When AlLa2Pt (space group No. 160) is calculated with PBEsol, the elastic-constant Debye temperature T_D is 225.1 K.
We ran PBEsol on Ru5V7 (space group No. 65) and found that its elastic-constant Debye temperature T_D is 500.6 K.
When MgSn4Se5 (space group C2/m) is calculated with SevenNet-l3i5 (machine-learned potential), the elastic-constant Debye temperature T_D is 219.9 K.
When Al5NbRu6 (space group No. 71) is calculated with PBEsol, the elastic-constant Debye temperature T_D is 507.7 K.